First-principles data

Calculations on FeSb2C6O6F12 in P4/mnc, no. 128 with HSE06, with a core hole yield a HSE06 site-to-site O 1s BE range (max − min) of 0.28 eV.

Calculations on LaNb7O19 in P321, no. 150 with HSE06, with a core hole yield a HSE06 site-to-site O 1s BE range (max − min) of 0.98 eV.